{"formula": "trigonal Cd5ZnSe5Te", "sg": "#143", "case": "neutral antisite tellurium on the cadmium sublattice (TeCd) (site 3 of 3), 36-atom supercell", "xc": "DD-r2SCANH", "computed largest energy gap near the Fermi level [eV]": 1.720, "computed E_LUMO − E_HOMO [eV]": 1.720}
{"formula": "Mn5Si3-type Zr5Si3", "case": "copper substituting for silicon (CuSi), 1-in-12 replacement", "xc": "OFR2", "N(E) within ~0.4 eV of E_F [states/eV per atom]": 0.596}